DFT results

| compound | symmetry | case | experiment | functional | result |
|---|---|---|---|---|---|
| La5As4Bi | I4/mmm | neutral vacant La site (next to 5 As and 1 Bi), 30-atom simulation cell | - | r²SCAN | DOS near EF (about ±0.4 eV) 0.228 states/eV per atom |
| CdO (cadmium monoxide) | P63/mmc | (10-10) surface, 10.0 Å thick layer | CdO (Fm-3m): mean surface energy = 0.5 J/m² (rough surface enthalpy from heat of dissolution of powder, heat of solution calorimetry) | PBEsol | surface energy σ 0.80 J/m^2 |